## PdSb2 (space group Pnnm), +1.2% uniaxial strain along [010]
PET-OMAD-S (machine-learned potential) results
strain energy Es: 1.064 meV per atom
applied uniaxial stress (σ > 0 for tension): 1.249 GPa

## antifluorite distrontium silicide, (001) in-plane biaxial strain of +0.8%
GAM results
strain energy Es: 0.520 meV per atom
half-trace of the in-plane stress tensor (compression negative): 0.575 GPa

## Ge₃Si (space group P3m1, no. 156), (0001) in-plane biaxial strain of +2%
PBEsol results
strain energy Es: 9.650 meV per atom
half-trace of the in-plane stress tensor (compression negative): 3.326 GPa

## RbPtO₆I (space group P312, no. 149), (11-20) in-plane biaxial strain of +0.8%
PET-OMat-S (machine-learned potential) results
strain energy Es: 0.610 meV per atom
half-trace of the in-plane stress tensor (compression negative): 0.696 GPa

## CuAlTe2 (space group I-42d), -2.4% biaxial strain in the (001) plane, other dimensions held
PET-OMat-S (machine-learned potential) results
strain energy Es: 11.74 meV per atom
half-trace of the in-plane stress tensor (compression negative): -2.973 GPa

## hexagonal zinc telluride (space group P6₃mc, no. 186), [11-20] axis strained uniaxially by -1.5%
Stillinger-Weber (force field) results
strain energy Es: 1.087 meV per atom
applied uniaxial stress (σ > 0 for tension): -0.810 GPa

## Be₃ZnS₂Se₂ (space group R3m, no. 160), (0001) in-plane biaxial strain of -1.5%
PET-OMAD-S (machine-learned potential) results
strain energy Es: 4.176 meV per atom
half-trace of the in-plane stress tensor (compression negative): -2.720 GPa

## B2NAs (space group P-4m2), +1.6% uniaxial strain along [001], other dimensions held
optPBE-vdW results
strain energy Es: 3.163 meV per atom
applied uniaxial stress (σ > 0 for tension): 6.592 GPa

## titanium orthosilicate (space group F-43m, no. 216), (001) in-plane biaxial strain of +1.5%
PBEsol results
strain energy Es: 2.324 meV per atom
half-trace of the in-plane stress tensor (compression negative): 1.275 GPa

## GaAl₂P₃ (space group I-4m2, no. 119), (001) in-plane biaxial strain of -1%
PBEsol results
strain energy Es: 1.756 meV per atom
half-trace of the in-plane stress tensor (compression negative): -1.351 GPa

## silicon carbide (space group C2/m, no. 12), [100] axis strained uniaxially by -2.4%
TPSS results
strain energy Es: 8.096 meV per atom
applied uniaxial stress (σ > 0 for tension): -9.865 GPa

## lithium nitride (space group Pm-3m, no. 221), [001] axis strained uniaxially by -1%
PET-MAD-S 1.6 (machine-learned potential) results
strain energy Es: 0.522 meV per atom
applied uniaxial stress (σ > 0 for tension): -1.180 GPa

## magnesium orthosilicate (space group P-3m1, no. 164), (0001) in-plane biaxial strain of +1%
r2SCAN+D3(BJ)-ATM results
strain energy Es: 1.582 meV per atom
half-trace of the in-plane stress tensor (compression negative): 2.406 GPa

## beta-cristobalite SiO2 (space group I-42d), +3% biaxial strain in the (110) plane
MACE-MPA-0 (machine-learned potential) results
strain energy Es: 7.572 meV per atom
half-trace of the in-plane stress tensor (compression negative): 2.513 GPa

## In₃GaSeS₃ (space group Pm, no. 6), (001) in-plane biaxial strain of -3%
r²SCAN results
strain energy Es: 8.331 meV per atom
half-trace of the in-plane stress tensor (compression negative): -1.911 GPa

## anatase (titanium dioxide), (100) in-plane biaxial strain of +2%
GFN1-xTB (tight binding) results
strain energy Es: 2.700 meV per atom
half-trace of the in-plane stress tensor (compression negative): 2.155 GPa

## InSn (space group P4/mmm, no. 123), [100] axis strained uniaxially by +1%
r²SCAN results
remark: doubtful: the k-mesh, or the interpolation on it, may be too coarse
strain energy Es: 0.784 meV per atom
applied uniaxial stress (σ > 0 for tension): 0.731 GPa

## chalcopyrite zinc tin phosphide, [001] axis strained uniaxially by +1.6%
LDA results
strain energy Es: 1.431 meV per atom
applied uniaxial stress (σ > 0 for tension): 1.348 GPa

## layered perovskite Rb₂MgF₄, under uniaxial strain of +3% in the [100] direction, other dimensions fixed
r2SCAN+D3(BJ) results
strain energy Es: 3.293 meV per atom
applied uniaxial stress (σ > 0 for tension): 2.558 GPa

## BaYF₅ (space group P4/mmm, no. 123), (001) in-plane biaxial strain of -2.25%
SevenNet-l3i5 (machine-learned potential) results
strain energy Es: 9.315 meV per atom
half-trace of the in-plane stress tensor (compression negative): -4.686 GPa

## Cs₂AgTaSe₄ (space group Fddd, no. 70), [010] axis strained uniaxially by -1%
PBEsol results
strain energy Es: 0.167 meV per atom
applied uniaxial stress (σ > 0 for tension): -0.156 GPa

## LaPtIn₃ (space group I4mm, no. 107), (001) in-plane biaxial strain of +2%, no out-of-plane cell relaxation
PET-OMAD-S (machine-learned potential) results
remark: doubtful: it relaxed to a cell whose proportions differ from the given one's by over 8%
strain energy Es: 8.861 meV per atom
half-trace of the in-plane stress tensor (compression negative): 2.795 GPa

## Ag₃Ga (space group Pm-3m, no. 221), (111) in-plane biaxial strain of +1.6%, no out-of-plane cell relaxation
PET-OMat-S (machine-learned potential) results
strain energy Es: 4.717 meV per atom
half-trace of the in-plane stress tensor (compression negative): 2.345 GPa

## 3C-silver, [111] axis strained uniaxially by -0.8%
EAM (force field) results
strain energy Es: 0.499 meV per atom
applied uniaxial stress (σ > 0 for tension): -1.172 GPa